{"formula": "Na6ZnSn2", "sg": "C2/m", "case": "-2.4% biaxial strain in the (010) plane, other dimensions held", "xc": "r²SCAN", "strain-induced change in total energy [meV per atom]": 5.214, "⟨σ∥⟩ (tension positive) [GPa]": -1.222}
{"formula": "monoclinic YAlTaNbO8", "sg": "P2", "case": "uniaxial [010] strain of +2%, laterally clamped", "xc": "SevenNet-0 (machine-learned potential)", "strain-induced change in total energy [meV per atom]": 2.835, "uniaxial stress (+ tensile, − compressive) [GPa]": 3.702}
{"formula": "monoclinic CdAsTe3", "sg": "C2/m", "case": "biaxially strained by -2% in the (001) plane", "xc": "PBE+D3(BJ)", "strain-induced change in total energy [meV per atom]": 5.017, "⟨σ∥⟩ (tension positive) [GPa]": -1.276}
{"formula": "GeBiSbS4", "case": "2D sheet, +2% in-plane uniaxial strain perpendicular to the shortest lattice vector", "xc": "rev-vdW-DF2", "strain-induced change in total energy [meV per atom]": 1.758, "uniaxial membrane stress (negative in compression) [N/m]": 1.521}